When LaPtGeO [P4/nmm, No. 129] is calculated with r²SCAN, the interband ε2 (0.5 eV) is 7.0, the interband ε2 (0.75 eV) is 9.1, the interband ε2 (1 eV) is 11, the interband ε2 (1.25 eV) is 3.3, the interband ε2 (1.5 eV) is 2.2 and the interband ε2 (2 eV) is 4.8.